1. EuNi₂P₂ [I4/mmm, #139]: r²SCAN shear modulus 78.3 GPa, Young's modulus 192 GPa
2. RbInO₂ [R3̄m, #166]: r²SCAN shear modulus 51 GPa, Young's modulus 131 GPa
3. Y₂GaGe₂ [P4/mbm, #127]: r²SCAN shear modulus 26 GPa, Young's modulus 70 GPa
4. U2Os2C [Pmmm]: r²SCAN shear modulus 35 GPa, Young's modulus 98 GPa
5. ThGeF₈ [Cm, #8]: r2SCAN+rVV10 shear modulus 17 GPa, Young's modulus 44 GPa
6. LiB6S3 [R-3]: GGA-PBE shear modulus 44 GPa, Young's modulus 113 GPa
7. NaSmB4O8 [P21212]: r2SCAN+rVV10 shear modulus 38 GPa, Young's modulus 98 GPa
8. iron sulfarsenide (FeAsS) [P2₁/c, #14]: r²SCAN shear modulus 130.2 GPa, Young's modulus 304 GPa
9. Y₃NiIr₂Sn₃ [P6̄2m, #189], NSP calculation: r²SCAN shear modulus 36 GPa, Young's modulus 99 GPa
10. EuFe₂Si₂ [I4/mmm, #139]: r²SCAN shear modulus 60 GPa, Young's modulus 150 GPa
11. Gd₃CdN [Pm3̄m, #221]: r²SCAN shear modulus 55 GPa, Young's modulus 135 GPa
12. thulium cobaltite (TmCoO₃) [Pnma, #62]: GGA-PBE shear modulus 98 GPa, Young's modulus 254 GPa